Simulation summary

- Ba2SrZn in P4mm: PBEsol+D3(BJ)+SOC near-Fermi-level density of states (DOS, window half-width ≈ 0.2 eV) 1.245 states/eV per atom, mean magnitude of the group velocity on the Fermi surface 3.060 10⁵ m/s
- tetragonal HfCo2B2 in I4/mmm: r²SCAN near-Fermi-level density of states (DOS, window half-width ≈ 0.2 eV) 0.330 states/eV per atom
- HfSSe in Pnma: PET-OMAD-S (machine-learned potential) (remark: without LO-TO splitting) highest-frequency Γ mode without LO–TO splitting 306 cm⁻¹
- trigonal Ta2TiCo9 in P-3m1, (0001) plane strained biaxially by +1.5%: r²SCAN (remark: without LO-TO splitting) highest-frequency Γ mode without LO–TO splitting 290 cm⁻¹
- tetragonal ordered Na2.5Li0.5Sb in P4/mmm: PBE0-1/3 computed energy band gap 2.0 eV
- triclinic ZnGeO3 in P-1: r2SCAN+D3(BJ) wavenumber of the lowest-lying optical phonon at the Brillouin zone centre (negative if imaginary) 69.31 cm⁻¹, ⟨ε∞⟩ 3.152, zero-frequency electronic refractive index (directional average) 1.776
- Mg4AsPN6 in Cm: LDA orientationally averaged effective hole mass (harmonic average) 1.311 m_0, Mg2PN3–Mg2AsN3 mixing energy (Cmc21 endmembers as reference) 7.163 meV atom⁻¹
- GeSn9 in R3m, +3% biaxial strain in the (0001) plane: r²SCAN volume per atom 36 Å3/atom
- trigonal Sr2CaS3 in P-3m1: evGW0@r2SCAN computed lowest direct bandgap 5.193 eV
- monoclinic InSe, under +3.38% shear between [010] and [100]: r2SCAN+D3(BJ) ⟨dNN⟩ 2.679 Å, minimum distance from Se to its nearest neighbors 2.679 Å, first-shell Se bond distance (max.) 2.688 Å
- rhombohedral ordered Sc0.6Al0.4N in R-3m, (0001) plane strained biaxially by +3%, remaining dimensions unchanged: CHGNet 0.3.0+D3(BJ) (machine-learned potential) wavenumber of the lowest-lying optical phonon at the Brillouin zone centre (negative if imaginary) -46.83 cm⁻¹
- SnPbGe2Si8 in P1, +2.4% biaxial strain in the (010) plane: r²SCAN wavenumber of the lowest-lying optical phonon at the Brillouin zone centre (negative if imaginary) 63.48 cm⁻¹
- rhombohedral Zn2HfTiO6 in R3: HSE computed lowest direct bandgap 5.020 eV
- HfZrN2O in I4mm: LDA (remark: doubtful) conduction-band effective mass 0.32 m_0
- tetragonal Li2YGaTe4 in I-4: r²SCAN wavenumber of the lowest-lying optical phonon at the Brillouin zone centre (negative if imaginary) 43.36 cm⁻¹, ⟨ε∞⟩ 5.665, zero-frequency electronic refractive index (directional average) 2.380, optical birefringence (extraordinary minus ordinary) 0.069
- tetragonal RbKCa2Sb2 in P4mm: GGA-PBEsol enthalpy of formation -0.8 eV/atom